Simulation summary

CuCd2InSe4 [Cm]; r²SCAN+rVV10; density: 5.69 g/cm³; energy above competing phases: 28 meV/atom; cohesive energy: 3.13 eV/atom; states at Fermi level: 0.01 per eV per atom